{"compound": "orthorhombic Pd4CaAs2", "space_group": "Cmmm, No. 65", "method": "r²SCAN", "electrons per atom (filled shells, Pd 4d)": 9.4, "band centre from the Fermi level (filled shells, Pd 4d) [eV]": -2.98, "electrons per atom (filled shells, As 4s)": 1.6, "band centre from the Fermi level (filled shells, As 4s) [eV]": -12.00, "electrons per atom (filled shells, As 4p)": 3.7, "band centre from the Fermi level (filled shells, As 4p) [eV]": -4.38}
{"compound": "VCo8", "space_group": "I4/mmm", "method": "r2SCAN+SOC", "orbital moments (spins along c, V) [μB]": -0.023, "orbital moments (spins along a, V) [μB]": -0.020}
{"compound": "monoclinic Al2RaBr8", "space_group": "P2/c, No. 13", "method": "r2SCAN+rVV10", "energy above hull [meV/atom]": 0.0, "cohesive energy [eV/atom]": 3.53, "density [g/cm³]": 3.88, "formation energy with spin-orbit coupling [eV/atom]": -1.612}
{"compound": "Ca3Sb2Te2S4", "space_group": "R-3m", "method": "r2SCAN+SOC", "valence spin splitting [meV]": 0.00, "valence spin splitting coefficient α [eV Å]": 0.00, "conduction spin splitting [meV]": 0.00, "conduction spin splitting coefficient α [eV Å]": 0.00}
{"compound": "orthorhombic Al2MgSr2", "space_group": "Immm, No. 71", "method": "r²SCAN", "permittivity at 633 nm (ε1)": -7.7, "permittivity at 633 nm (ε2)": 11}
{"compound": "tetragonal Ga7AgLa2", "space_group": "P4mm, No. 99", "method": "r²SCAN", "reflectance (450 nm) [%]": 61, "reflectance (550 nm) [%]": 60, "reflectance (633 nm) [%]": 62, "reflectance (650 nm) [%]": 62}
{"compound": "orthorhombic AuLaCaSe3", "space_group": "Cmcm, No. 63", "method": "r2SCAN+SOC", "valence spin splitting [meV]": 0.00, "valence spin splitting coefficient α [eV Å]": 0.00, "conduction spin splitting [meV]": 0.00, "conduction spin splitting coefficient α [eV Å]": 0.00}
{"compound": "tetragonal NbTi2As2", "space_group": "P4/mbm, No. 127", "method": "r²SCAN", "remark": "metallic, and in good metals electrons carry most of the heat", "bulk over shear modulus": 2.33, "longitudinal sound speed [km/s]": 5.90, "transverse sound speed [km/s]": 3.08, "mean sound speed [km/s]": 3.45, "Debye temperature [K]": 405, "minimum lattice thermal conductivity [W/(m K)]": 1.0}
{"compound": "Cd3MnTe4", "space_group": "Pmm2", "method": "r2SCAN+rVV10", "energy above hull [meV/atom]": 9, "cohesive energy [eV/atom]": 2.70, "density [g/cm³]": 5.57, "formation energy with spin-orbit coupling [eV/atom]": -0.512}
{"compound": "tetragonal Au3Ca4Ge", "space_group": "I4/mmm, No. 139", "method": "r²SCAN", "width of hyperbolic range [eV]": 0.00, "mean interband ε2 from 800 to 2500 nm": 41}
{"compound": "hexagonal Al3CuZr3Ge2", "space_group": "P-62m, No. 189", "method": "r²SCAN", "interband ε2 (0.5 eV)": 51, "interband ε2 (0.75 eV)": 49, "interband ε2 (1 eV)": 41, "interband ε2 (1.25 eV)": 28, "interband ε2 (1.5 eV)": 26, "interband ε2 (2 eV)": 24}
{"compound": "orthorhombic RuNiSi", "space_group": "Pnma, No. 62", "method": "r²SCAN", "interband ε2 (3 eV)": 16, "interband ε2 (5 eV)": 8.9}
{"compound": "cubic SnRhV6", "space_group": "Pm-3, No. 200", "method": "r²SCAN", "nearest neighbours (V–V) [Å]": 2.32, "nearest neighbours (V–Rh) [Å]": 2.69, "nearest neighbours (V–Sn) [Å]": 2.74}
{"compound": "monoclinic Co6Zn4MgO16", "space_group": "Cm, No. 8", "method": "r2SCAN+U", "effective density of valence states at 300 K [per cm³]": 1.3e+21, "distance to the next valence band of its spin [eV]": 0.00, "distance to the valence top of the other spin [eV]": 0.01}
{"compound": "cubic CrNaRb2Cl6", "space_group": "Fm-3m, No. 225", "method": "r2SCAN+U+rVV10 shifted to the HSE06 gap", "refractive index at long wavelengths": 1.74, "electronic permittivity": 3.03, "refractive index at 589 nm": 1.78, "Abbe number": 28, "onset of direct absorption at 1 per μm [eV]": 4.23, "calculated onset above band gap [eV]": 0.36}
{"compound": "orthorhombic Ga5CuNi6", "space_group": "Cmmm, No. 65", "method": "r²SCAN", "electrons per atom (filled shells, Ga 4p)": 2.5, "band centre from the Fermi level (filled shells, Ga 4p) [eV]": -4.63}